Computed values

According to PBEsol, the Nb-Al compound Nb3Al5 [#42] has a D(E) averaged from about 0.2 eV below to about 0.2 eV above EF of 0.680 states/eV per atom, a VRH shear modulus G of 53.56 GPa, a polycrystalline Young's modulus (Hill) of 141.2 GPa, a polycrystalline Poisson's ratio ν (Hill average) of 0.318, a polycrystalline longitudinal sound velocity of 6.200 km/s and a S-wave velocity of the polycrystalline material of 3.205 km/s.
According to LDA, Ge2In2S5 [P-3m1] has a D(E) averaged from about 0.2 eV below to about 0.2 eV above EF of 0.213 states/eV per atom.
At the HISS level, Hf2GaN (hafnium gallium nitride) [#194] (uniaxial [1-100] strain of +1%) shows a D(E) averaged from about 0.2 eV below to about 0.2 eV above EF of 0.254 states/eV per atom, an E(ε) − E(0) of 1.337 meV/atom and a longitudinal stress in uniaxial tension (+) or compression (−) of 2.767 GPa.
At the SOGGA11 level, ZnPt2Si2 (zinc platinum silicide) [#12] (with the lattice vectors of MgPt2Si2) shows a D(E) averaged from about 0.2 eV below to about 0.2 eV above EF of 0.344 states/eV per atom.